{"formula": "NiBiTe", "sg": "Pmn21, #31", "case": "Al_Ni, substituted fraction x = 1/8", "xc": "optB86b-vdW", "D(E) averaged from about 0.4 eV below to about 0.4 eV above E_F [states/eV per atom]": 0.491}
{"formula": "RuAgO3", "sg": "Pmmm, #47", "case": "V_Ru^{0}, calculated in a cell of 30 atoms", "xc": "PBEsol", "D(E) averaged from about 0.4 eV below to about 0.4 eV above E_F [states/eV per atom]": 0.526}
{"formula": "Bi2Ge2O7", "sg": "C2/m, #12", "case": "(110)-oriented surface, film 11.3 angstroms in thickness", "xc": "PBEsol", "electron affinity (EA) [eV]": 3.9}
{"formula": "TiSnPtS6", "sg": "Cm, #8", "case": "ultrathin sheet, layer number N = 1", "xc": "r2SCAN+SOC", "computed lowest direct bandgap [eV]": 1.109}
{"formula": "V2Pd", "sg": "P4/nmm, #129", "case": "(100)-oriented surface, film 5.9 angstroms in thickness", "xc": "r2SCAN", "remark": "doubtful", "mean nearest-neighbour distance [Å]": 2.529, "z_max − z_min of the slab's atomic positions [Å]": 4.510, "shortest interatomic distance [Å]": 2.488}
{"formula": "Heusler TaNi2Al", "case": "(110)-oriented surface, film 12.6 angstroms in thickness", "xc": "LDA", "WF [eV]": 4.7}
{"formula": "Hf4ZrS4Se6", "case": "sheet", "xc": "TASK", "VBM depth below vacuum [eV]": 6.3}
{"formula": "Al5PNAsSb2", "sg": "Cm, #8", "xc": "SevenNet-0 (machine-learned potential)", "ΔE_f [eV/atom]": -0.4}